{"formula": "B2NAs", "sg": "P-4m2, tetragonal", "xc": "HSE03", "calculated direct gap E_g,dir [eV]": 0.480}
{"formula": "GaAlBN3", "sg": "P3m1, trigonal", "case": "at 4 GPa", "xc": "GW (G0W0 from PBEsol)", "calculated direct gap E_g,dir [eV]": 4.740}
{"formula": "K2AgLuCl6", "sg": "Fm-3m, cubic", "case": "at 1 GPa", "xc": "GGA-PBE", "calculated direct gap E_g,dir [eV]": 3.910}
{"formula": "sulvanite-type copper vanadium selenide", "xc": "PBE0", "calculated direct gap E_g,dir [eV]": 2.854}